Calculated properties

TiAl3 (I4/mmm, #139), Mo solute, rich limits set by the pure elements or spontaneous vacancies, ignoring other compounds
functional: PBEsol on r2SCAN geometries
remark: the same calculation in r2SCAN missed its lab check; this route is in doubt
equilibrium activation energy of diffusion by Al vacancies, from its most stable site (Ti-rich): 3.11 eV
equilibrium activation energy of diffusion by Al vacancies, from its most stable site (Al-rich): 5.80 eV

Al3Sc (Pm-3m), dissolved La, rich limits set by the pure elements or spontaneous vacancies, ignoring other compounds
functional: r2SCAN
remark: this method missed its lab check
equilibrium activation energy of diffusion by Al vacancies, from its most stable site (Al-rich): 5.94 eV
equilibrium activation energy of diffusion by Al vacancies, from its most stable site (Sc-rich): 2.66 eV

CuAl2 (I4/mcm, #140), Ag solute, rich limits set by the pure elements or spontaneous vacancies, ignoring other compounds
functional: PBEsol on r2SCAN geometries
remark: the same calculation in r2SCAN missed its lab check
equilibrium activation energy of diffusion by Al vacancies, from its most stable site (Cu-rich): 1.72 eV
equilibrium activation energy of diffusion by Al vacancies, from its most stable site (Al-rich): 2.32 eV